- reaction Mo((CH3)3CN)2Cl2* + O* → Mo(CH3C(CH2)(CH3)N)((CH3)3CN)Cl2* + OH* on Mo(110): optB88-vdW//rev-vdW-DF2 (remark: this method puts whole depositions too far uphill) reaction energy for separately adsorbed reactants and products 0.56 eV